Formula; System; Functional; Remark; Result
the reaction SiCl2I* → SiClI* + Cl* on Si-terminated IrSi(011) (axes b < a < c); -; harmonic transition-state theory on RPBE//rev-vdW-DF2; -; "log10(kf/s⁻¹) at 200 °C 11.3; log10(kf/s⁻¹) at 300 °C 11.5; log10(kf/s⁻¹) at 400 °C 11.7; log10 of the reverse rate constant in s⁻¹ at 300 °C, per site at unit coverages 4.1"
amorphous SiO2 with 4.1 OH/nm²; band of the bend of OH bonded to Si (3 modes per cell) at the reacting site after the step O-H* + HfCl4 → O-HfCl3* + HCl, 1.5 nm² cell; r2SCAN+rVV10; "such values missed their lab check in r2SCAN+rVV10; one small patch, and a learned potential made the glass; the product may have lower forms"; "harmonic frequency ω of the band's lowest-frequency mode 870 cm⁻¹; highest harmonic frequency in the band 901 cm⁻¹; harmonic IR band position for out-of-plane polarization 895 cm⁻¹; harmonic frequency ω as probed by a surface-parallel IR field 879 cm⁻¹"
amorphous In-Ga-Zn oxide (In:Ga:Zn = 1:3:2); "O atom (bonded to 3 Ga and 1 Zn; to 2 Ga and 1 Zn without the defect; 3.16 Å from the defect) at an O vacancy holding one H (charge +1; as H on metal; the missing O was bonded to 1 In and 2 Ga; nearest metals Ga at 1.8 Å, In at 2.1 Å, Ga at 2.8 Å, Ga at 3.2 Å and Ga at 3.2 Å)"; DFT-r2SCAN; "not checked against measurements; a learned potential made the glass; without the cell's charged background, about 0.2 eV higher per unit of positive charge; with the core hole its sign may differ"; "O 1s binding energy shift without final-state effects, relative to the O average in the defect-free film 0.18 eV; initial-state ΔBE(O 1s) vs. the same atom without the defect -0.13 eV"
2×1-reconstructed Ge(001), otherwise H-terminated; "reaction SiH2Cl2(g) → SiH2Cl* + Cl* (dissociative adsorption; SiH2Cl goes to the Ge atom and Cl to the Si atom) at the two atoms of one dimer (bare Ge and bare Si), 2.56 nm² cell"; RPBE//r2SCAN+rVV10; not checked against measurements; "energy of adsorption before reaction, with negative values for bound states 0.11 eV; energy of the product relative to the separated reactants -1.20 eV"
amorphous InGaZnO4; "Ga atom (bonded to 4 O; 3.95 Å from the defect) at an O vacancy (charge 0; the missing O was bonded to 2 In and 1 Ga; nearest metals Ga at 1.7 Å, In at 1.9 Å, In at 2.7 Å, In at 3.5 Å and In at 3.6 Å)"; DFT-r2SCAN; "not checked against measurements; a learned potential made the glass; with the core hole its sign may differ"; "Ga 1s binding energy shift without final-state effects, relative to the Ga average in the defect-free film -0.13 eV; initial-state ΔBE(Ga 1s) vs. the same atom without the defect 0.04 eV"
Ti interstitial within a freestanding 2H-WSe2 monolayer; -; rev-vdW-DF2; "the same atoms are lower as another defect; such values missed their lab check"; "double acceptor level (−/2−) above Ev 2.20 eV; double acceptor level (−/2−) below Ec -0.60 eV; defect level ε(-1/-2) with respect to the vacuum level -3.12 eV"
amorphous multicomponent oxide with In, Ga and Zn cations in a mole ratio of 2:1:1; O atom (bonded to 2 In, 1 Ga and 1 Zn at 2.03 to 2.15 Å), defect-free, quenched sample 1; DFT-r2SCAN; "such values missed their lab check; a learned potential made the glass"; "electric quadrupole coupling constant C_Q of the O-17 nucleus 2.69 MHz; quadrupolar asymmetry 0.52"
adsorbed HF on bare Ta(110); coverage 0.81 per nm², reacted: split into F (on Ta) and H (on Ta), 1 F-H bond opened; rev-vdW-DF2; "the same calculation in r2SCAN+rVV10 missed its lab check; other products may be lower"; energy change on reactive adsorption of the gas-phase molecule (negative if exothermic) -2.87 eV
adsorbate-free Mo(110); "surface Mo atom (bonded to 10 Mo, and to F of the adsorbate; level with the adsorbate-free surface's top heavy atom; one of 6 alike) beside reacted XeF2 (split into Xe (on Mo) and 2 × F (on Mo)), coverage 0.89 per nm²"; PBEsol ΔSCF on r2SCAN+rVV10 geometries; "its lab check passed, but had no case like this; other products may be lower"; "binding energy of the Mo 3d5/2 photoemission line (zero at the Fermi level, calibrated using one measured line) 227.78 eV; Mo 3d5/2 core-level shift with respect to the substrate line -0.11 eV"
amorphous Si3N4 with 4.3×10¹⁴ cm⁻² NH2 and 4.3×10¹⁴ cm⁻² NH; "reaction RuO4 → RuO4* (in which the surface's Si-N bond parts) at a full inhibitor layer of acetylacetone (enol) (bound by Hacac + NH2* → C5H7O2* + NH3; 3.4 per nm²), less one molecule per cell,, 1.16 nm² cell, gas at 10 Pa"; transition-state theory on optB88-vdW//r2SCAN+rVV10; "not checked against measurements; from a constrained structure, not a true saddle; its edge-sharing tetrahedra may be unusually reactive; one patch of a glass that a learned potential made; other bonds change too; the final products' energy is unknown; the slab has a lower form; with estimated vibrations"; "log10 of the net rate per site in s⁻¹ at 150 °C, for this reaction in the absence of competing ones -43.6; log10 of the net rate per site in s⁻¹ at 250 °C, for this reaction in the absence of competing ones -35.1; log10 of the net rate per site in s⁻¹ at 350 °C, for this reaction in the absence of competing ones -29.3"
Ti(C2H5)(CH3)Cl2 adsorbed on Al-terminated γ-TiAl(110); -; rev-vdW-DF2; -; "shortest Ti(adsorbate)–Ti(surface) bond length 2.71 angstrom; shortest Ti–Al bond length between adsorbate and surface 2.72 angstrom; shortest C–Al bond length between adsorbate and surface 2.16 angstrom; shortest Cl–Al bond length between adsorbate and surface 2.35 angstrom; longest intra-adsorbate Ti-C bond length 2.38 angstrom; d_Ti–H of the adsorbed species 2.12 angstrom"
the reaction Al(N(CH3)2)Cl2* → Al(N(CH3)2)Cl* + Cl* on Al/Sc-terminated Al3Sc(111); -; harmonic transition-state theory on optB88-vdW//rev-vdW-DF2; the same calculation in rev-vdW-DF2 missed its lab check on barriers; "log10(kf/s⁻¹) at 200 °C 10.0; log10(kf/s⁻¹) at 300 °C 10.6; log10(kf/s⁻¹) at 400 °C 11.0; log10 of the reverse rate constant in s⁻¹ at 300 °C, per site at unit coverages 9.4; log10 of the reactive sticking coefficient at 300 °C 0.0"
single Cu adatom on Ru(0001) with W in a quarter of its top layer; -; RPBE; "the same calculation in r2SCAN+rVV10 missed its lab check on metal adatoms; the added element's arrangement is assumed"; adatom adsorption energy E_ads (gas-phase atom as zero, negative if bound) -2.913 eV
peroxo species hosting self-trapped holes (charge state +2) in amorphous In-Ga-Zn-O (cation composition 1:1:2); on atoms within a few Å of an O site at the top of the valence band, originally bonded to Zn at 1.88 Å, Zn at 1.90 Å, Zn at 1.91 Å, Fermi level at the conduction band minimum, against the perfect film; DFT-r2SCAN; "a learned potential made the glass; not checked against measurements, and a related check on crystals missed; one site in one model; includes a lasting rearrangement of the glass; the holes would rather be in the valence band"; formation energy at charge +2 3.22 eV
cubic In2O3; V_In defect, on the In site with 6 O neighbours at a mean 2.19 Å, net spin 1 μB at charge 0 and 0 μB at charge -1; DD-r2SCAN + one-dimensional multiphonon theory with HSE06 coupling; "one charge is never the lowest (negative U); other routes probably dominate; such values missed their lab check badly, and real capture can be far faster"; direct non-radiative multiphonon capture cross-section for electrons at room temperature, defect initially in charge state 0 9.8e-21 cm²
gas-phase reaction CH3CH(OH)CH2NCH2 → CH3CH(CH2)OH + CH2N; -; a collision-limit estimate on r2SCAN-D4//PBE0-D3(BJ) with Lindemann falloff; not checked against measurements; log10 of the upper limit to the rate constant in s⁻¹ at 300 °C in 100 Pa of N2 -5.9
amorphous In-Ga-O with In:Ga = 1:5; "In atom (bonded to 5 O; to 6 O without the defect; 2.55 Å from the defect) at an O vacancy holding two H (charge +2; as one H on metal and a hydroxyl; the missing O was bonded to 1 In and 3 Ga; nearest metals Ga at 1.9 Å, Ga at 2.2 Å, Ga at 2.3 Å, In at 2.5 Å and Ga at 3.6 Å)"; LAK on r2SCAN geometries; "such values missed their lab check, which had only other elements; a learned potential made the glass"; C_Q(¹¹⁵In) -147 MHz
Si–O bond cleavage by aqueous F⁻ in the low-k organosilicate cluster model Si(CH3)3-OSiH3; 3 further explicit waters, etchant at 1 mol/L, associative path; LC-ωPBE-D3(BJ)/SMD//B3LYP-D4; this method missed its lab check; "relative Gibbs energy of the pre-reactive complex (25 °C, separated reactants as zero) 38.0 kJ mol⁻¹; G(TS1) − G(separated reactants) for Si–F formation at 25 °C 97.0 kJ mol⁻¹; G(adduct intermediate) − G(separated reactants) at 25 °C 87.5 kJ mol⁻¹; ΔG(isolated reactants → transition state 2) for cleavage of the Si–O bond at 25 °C 94.8 kJ mol⁻¹; Gibbs free energy change from the separated reactants to the product complex at 25 °C 62.8 kJ mol⁻¹"
hydroxyl-terminated α-Al2O3(0001) at a bridging OH coverage of 15.3 nm⁻²; "Mo atom (in Cl4Mo; bonded to 4 Cl, and to O of the surface) of the adsorbed product of the step O-H* + MoCl5 → O-MoCl4* + HCl, coverage 0.73 per nm²"; PBEsol ΔSCF on r2SCAN+rVV10 geometries; "not checked against measurements; the product may have lower forms; less sure, as electrons probably drifted into a level that the hole pulls down; about the mean of a spin-split line; functionals disagree widely; less sure for a transition metal in a compound"; core-level Mo 3d5/2 binding-energy shift (relative to Mo bonded to 6 C in gaseous hexacarbonylmolybdenum) 0.67 eV
zincblende BAs; As_B defect, in its lowest form at each charge; DFT-r2SCAN; not checked against measurements; "double donor level (2+/+) above Ev 0.44 eV; linear pressure coefficient of ε(+2/+1) − E_VBM 3 meV/GPa; ∂(E_CBM − ε(+2/+1))/∂P -10 meV/GPa"
bcc W(100) with one adsorbed Si atom per cell; 161 Å² surface cell; DFT-r2SCAN; "not checked against measurements; the bare face reconstructs in this cell"; "fraction of reflected electrons with conserved in-plane wavevector 0.75; proportion of electrons scattered into another band on reflection 0.36"
W60N15O25 (amorphous); melt-quenched, atoms at rest; PBEsol + Kubo-Greenwood; "the same calculation in r2SCAN missed its lab check on glasses; its elements have begun to separate, so it may depend on the cell's size; a learned potential made the glass"; residual dc resistivity 259 μΩ·cm
amorphous multicomponent oxide with In, Ga and Zn cations in a mole ratio of 4:2:3; "In atom (with a share of the trapped electrons; neighbours O at 2.11, 2.11 and 2.23 Å; nearest metal In at 2.80 Å; 2.76 Å from the defect) at interstitial H (charge -1; as a hydroxyl; nearest metals In at 2.6 Å, In at 2.7 Å, In at 2.8 Å, In at 2.8 Å and Zn at 3.1 Å)"; LAK on r2SCAN geometries; "such values missed their lab check, which had only other elements; a learned potential made the glass; it may ionize in a larger cell; metals trap two of the electrons, and in HSE06 such forms are almost never as stable as charge +1; includes a lasting rearrangement of the glass"; "C_Q(¹¹⁵In) -328 MHz; quadrupolar asymmetry 0.59"
TiN(111), with a full layer of O in the places of the next N, after adsorbing 19.4 Cl per nm²; 0.93 nm² cell; r2SCAN+rVV10; "a rebuilt layer, which a real surface needn't reach; from a provisional projection"; "mean ICOHP of the intact back bonds to N, O before the modification (surface Ti bonded to 1 Cl of the added atoms) -3.81 eV; mean ICOHP of the intact back bonds to N, O after the modification (surface Ti bonded to 1 Cl of the added atoms) -4.51 eV"